Simulation summary

Compound  Symmetry  Method  Strongest infrared line [cm-1]  Strongest infrared line's intensity [km/mol]  Total infrared intensity [km/mol]  Highest polar longitudinal frequency [cm-1]
BaZr2O5  C2/m  r2SCAN meta-GGA  216  1097  9455  803
tetragonal AlO<sub>4</sub>V  I-4  r2SCAN meta-GGA  906  3670  6674  1075
double perovskite BiCl<sub>6</sub>Cs<sub>2</sub>Na  -  r²SCAN+rVV10 and r²SCAN  221  1294  1693  274
tetragonal BaN<sub>2</sub>Ti  P4/nmm  r2SCAN meta-GGA  363  5247  7385  820
monoclinic MgH<sub>4</sub>C<sub>4</sub>O<sub>6</sub>  C2/c  r2SCAN meta-GGA  3220  3993  9516  3311
trigonal BaGeIrO<sub>6</sub>  P312  r²SCAN and HSE06  496  3677  7363  710
triclinic CrF<sub>2</sub>O<sub>8</sub>P<sub>2</sub>V  P-1  r²SCAN+U and HSE06  818  5070  21358  1243
tetragonal HfO<sub>6</sub>RuSr<sub>2</sub>  I4/m  PBEsol+U  577  4675  12915  730
orthorhombic BeF<sub>4</sub>H<sub>5</sub>LiN<sub>2</sub>  Pna2<sub>1</sub>  r2SCAN meta-GGA  3247  555  5988  3510
monoclinic NiO<sub>6</sub>V<sub>2</sub>  C2/m  r²SCAN+U and HSE06  552  4824  11006  1004
Sr3ScCrO6  R-3c  r²SCAN+U and HSE06  330  3158  7848  640
rhombohedral Ni<sub>5</sub>O<sub>8</sub>  R-3m  r²SCAN+U and HSE06  559  2331  7119  677
Ca4TiN4  P-1  r2SCAN meta-GGA  539  1910  10237  730
monoclinic C<sub>4</sub>H<sub>8</sub>Cl<sub>2</sub>GeO<sub>2</sub>  C2/c  r²SCAN+rVV10 and r²SCAN  840  389  2014  3120
spodiosite-type Ca<sub>2</sub>ClO<sub>4</sub>P  -  r2SCAN meta-GGA  1059  807  4588  1122
rhombohedral N<sub>3</sub>O<sub>11</sub>RbU  R-3c  r2SCAN meta-GGA  1538  3068  6695  1581
rhombohedral B<sub>4</sub>Cr<sub>3</sub>GdO<sub>12</sub>  R32  r²SCAN+U and HSE06  1214  8740  20500  1449
Mn(BH4)2  P-4n2  r²SCAN and HSE06  2373  951  3549  2421
tetragonal Fe<sub>8</sub>MnO<sub>16</sub>Zn<sub>3</sub>  P-4m2  r²SCAN+U and HSE06  315  8418  22110  635
tetragonal AgBa<sub>2</sub>CuF<sub>2</sub>Te<sub>2</sub>  P-4m2  r2SCAN meta-GGA  245  664  1803  319
orthorhombic FInO  Fddd  r2SCAN meta-GGA  374  418  1362  594
triclinic BaCuO<sub>7</sub>P<sub>2</sub>  P-1  r²SCAN and HSE06  1040  1436  6978  1251
orthorhombic Bi<sub>2</sub>O<sub>5</sub>Si  Cmc2<sub>1</sub>  r2SCAN meta-GGA  986  1452  8259  1075
monoclinic InO<sub>4</sub>Ru  P2<sub>1</sub>/c  r²SCAN and HSE06  439  2260  10958  779